crystal & system & functional & remark & result \\
\hline
clean TaC(100) surface with an adsorbed Mo_2 cluster & best structure from the search, no reaction with the substrate & RPBE & the same calculation in r2SCAN+rVV10 missed its lab check & binding energy per atom relative to isolated adatoms (positive = bound) 0.98 eV; energy to remove one atom from the cluster as an isolated adatom 1.96 eV; energy per atom relative to the bulk metal 1.87 eV; energy released per atom on forming the adsorbed cluster from free gas-phase atoms (positive if exothermic) 3.78 eV \\
Rh_2 cluster on α-cristobalite SiO$_2$(101) with 4.9 Si-CH$_3$ groups per nm² & best structure from the search, no reaction with the substrate & PBEsol & the same calculation in r2SCAN+rVV10 missed its lab check; an atom lies within the surface; rests on an intact structure that is metastable against reacting with the surface & binding energy per atom relative to isolated adatoms (positive = bound) 0.29 eV; energy to remove one atom from the cluster as an isolated adatom 0.57 eV \\
a 2-atom Re cluster on W(110) & lowest form found, unreacted with the surface & PBEsol & the same calculation in r2SCAN+rVV10 missed its lab check & binding energy per atom relative to isolated adatoms (positive = bound) -0.02 eV; energy to remove one atom from the cluster as an isolated adatom -0.04 eV; energy per atom relative to the bulk metal 1.18 eV; energy released per atom on forming the adsorbed cluster from free gas-phase atoms (positive if exothermic) 7.60 eV \\
1T-PtSe$_2$-monolayer-supported Ta2 cluster & lowest energy found, reactions with the surface allowed & r²SCAN+rVV10 & this method missed its lab check; an atom lies within the surface; it reacts with the surface, and a lower structure may well be missing & binding energy per atom relative to isolated adatoms (positive = bound) 0.53 eV; energy per atom relative to the bulk metal 0.34 eV; energy released per atom on forming the adsorbed cluster from free gas-phase atoms (positive if exothermic) 7.97 eV \\